Computed values

Mn3Pb (Pm-3m, #221) was studied in DFT-PBEsol (remark: not the ground state), where its lowest optical-branch frequency at the BZ center (negative for an imaginary mode) equals 129.0 cm-1.
Within PET-OMat-S (machine-learned potential), AlAuTe4Zn2 (I-42m, #121) is found to have a lowest optical-branch frequency at the BZ center (negative for an imaginary mode) of 28.42 cm-1, a lattice thermal conductivity at room temperature, averaged over x, y and z of 1.003 W m-1 K-1, an in-plane (⊥ c) lattice thermal conductivity at room temperature of 1.080 W m-1 K-1, a lattice thermal conductivity κ_L along c at room temperature of 0.847 W m-1 K-1 and a mean κ_lat of the monoisotopic crystal at room temperature of 1.011 W m-1 K-1.